compound & case & theory & result \\
\hline
bare anatase TiO2(101) & recoil ejection of O from the surface, single trajectory, topmost O bonded to 2 Ti atoms of the slab and given 9.947 eV of kinetic energy along the outward normal, 1.16 nm² supercell, T = 0 K & r2SCAN molecular dynamics & oxygen height increase Δh at 5.09 fs 0.54 Å; oxygen height increase Δh at 11.2 fs 1.06 Å; oxygen height increase Δh at 18.98 fs 1.59 Å; oxygen height increase Δh at 26.69 fs 2.01 Å; oxygen height increase Δh at 37.64 fs 2.51 Å; oxygen height increase Δh at 52.86 fs 3.05 Å \\
bare bixbyite In2O3(111) & recoil ejection of O from the surface, kick along the outward normal to the O atom, which has 4 O-In bonds to the surface and lies 1.36 Å below the highest atom, 1.78 nm² cell at 0 K, one trajectory after a recoil of 7.58 eV & r2SCAN molecular dynamics & oxygen height increase Δh at 64.09 fs 3.54 Å; oxygen height increase Δh at 81.71 fs 4.00 Å \\
Si0.5Ge0.5(100)-(2×1), with one H on each dimer atom, then modified (added O: 6.5 per nm²) & recoil ejection of O from the surface, kick along the outward normal to the O atom, which has 2 O-Si bonds to the surface and lies 1.21 Å below the highest atom, 1.22 nm² cell at 0 K, one trajectory after a recoil of 12.02 eV & r2SCAN molecular dynamics & oxygen height increase Δh at 4.59 fs 0.54 Å; oxygen height increase Δh at 9.86 fs 1.07 Å; oxygen height increase Δh at 15.27 fs 1.51 Å; oxygen height increase Δh at 23.46 fs 2.02 Å; oxygen height increase Δh at 34.49 fs 2.54 Å; oxygen height increase Δh at 50.24 fs 3.04 Å \\